DFT results

DFT (PBE) gives SnGe$_3$ (P6$_3$mc, hexagonal) an electronic density of states near the Fermi level (within about 0.4 eV) of 0.099 states/eV per atom.
DFT (PBE) gives Se incorporated on the N sublattice in HfZrCN (P3m1, trigonal) (site fraction 1/9) an electronic density of states near the Fermi level (within about 0.4 eV) of 0.315 states/eV per atom.
DFT (PBE) predicts that Sb incorporated on the Si sublattice (site 11 of 13) in Si$_{13}$C$_3$ (Pm, monoclinic) (doped with 7.69% antimony) has an electronic density of states near the Fermi level (within about 0.4 eV) of 0.200 states/eV per atom.
DFT (r2SCAN) predicts that Ag$_3$Pb$_3$AuSb (Pmm2, orthorhombic) has an electronic density of states near the Fermi level (within about 0.4 eV) of 0.364 states/eV per atom.
DFT (PBEsol) predicts that EuAl$_2$Ga$_2$ (I4/mmm, tetragonal) has an electronic density of states near the Fermi level (within about 0.4 eV) of 0.734 states/eV per atom, a spin polarization P close to the Fermi level of 49.88 % and a largest local spin magnetic moment μ$_{spin}$ of 6.719 μ_B.
DFT-LDA predicts that a neutral W vacancy in NbWS$_2$Se$_2$ (P$\bar{6}$m2, hexagonal) (cell size N$_{atoms}$ = 24) has an electronic density of states near the Fermi level (within about 0.4 eV) of 0.689 states/eV per atom.
DFT (PBEsol) gives a neutral W vacancy in WGeSi (I4mm, tetragonal) (cell size N$_{atoms}$ = 27) an electronic density of states near the Fermi level (within about 0.4 eV) of 0.200 states/eV per atom.
DFT (PBE) gives a neutral Al vacancy (site 4 of 4) in Ti2NbAl9 (P-1) (24-atom cell) (remark: doubtful: it relaxed to a cell whose proportions differ from the given one's by over 8%) an electronic density of states near the Fermi level (within about 0.4 eV) of 0.533 states/eV per atom.